Crystal	Symmetry	System	Functional	Remark	Result
CdMgSeTe	R3m, rhombohedral	-	r²SCAN	-	hole mass (harmonic mean over directions) 0.314 m_e
ScTiCoZn	P4mm	on the lattice of ScZrCoZn	r²SCAN	-	density of states within about 0.2 eV of the Fermi level 0.660 states/eV per atom; mean Fermi velocity 2.863 10⁵ m/s; spin polarisation near the Fermi level 4.12 %; largest spin moment on one atom 1.617 μB
Al2ScYN4	R3m, rhombohedral	-	SevenNet-l3i5 (machine-learned potential)	without LO-TO splitting	highest zone-center phonon frequency 796 cm-1
Fe2CrScC	P4/mmm, tetragonal	-	r²SCAN	doubtful	formation energy 0.0 eV/atom
B2 Mo0.5W0.5	-	-	PET-OMat-S (machine-learned potential)	-	volume 16 Å³/atom
WCo4Ti5	P4/mmm	-	GGA-PBEsol	-	reflectance at 589 nm 56.64 %; refractive index at 193 nm 0.822
ZrSiC2	Pmm2, orthorhombic	-	rev-vdW-DF2	-	volume 13 Å³/atom
SiPd2	I4/mmm, tetragonal	+3.38% shear strain between [100] and [001]	r²SCAN	-	mean distance to the nearest neighbour 2.478 Å; shortest distance from Pd to its first shell of neighbours 2.478 Å
K4CdCl6	R-3c	-3% biaxial strain in the (0001) plane	revM06	-	computed smallest direct gap 7.097 eV
Al3PtFe2	P4/mmm, tetragonal	-	LAK	-	density of states within about 0.2 eV of the Fermi level 0.653 states/eV per atom; spin polarisation near the Fermi level -46.08 %; largest spin moment on one atom 2.124 μB
TiAl3-type InPd3	-	-2% biaxial strain in the (001) plane	PET-OMat-S (machine-learned potential)	-	volume 16 Å³/atom
Cs2FeBrF6	I4/mmm	+2.4% uniaxial strain along [110], other dimensions held	LDA+U	-	net magnetic moment 0.5 μB/atom
Nb2C	P-3m1, trigonal	+1% biaxial strain in the (11-20) plane	r²SCAN	-	density of states within about 0.2 eV of the Fermi level 0.322 states/eV per atom; mean Fermi velocity 3.300 10⁵ m/s; energy relative to the unstrained cell 4.113 meV/atom; mean in-plane stress, positive in tension 4.546 GPa
Ga3InSb3As7	R3m, rhombohedral	on the lattice of InGa3Al3As7	GGA-PBEsol	-	density of states within about 0.4 eV of the Fermi level 0.289 states/eV per atom
ordered LaP0.2As0.8	Immm, orthorhombic	-	PET-MAD-S 1.6 (machine-learned potential)	-	volume 29 Å³/atom
Al2Co3Cu	P4/mmm, tetragonal	-	HSE	-	density of states within about 0.2 eV of the Fermi level 0.254 states/eV per atom; spin polarisation near the Fermi level -19.10 %; largest spin moment on one atom 1.627 μB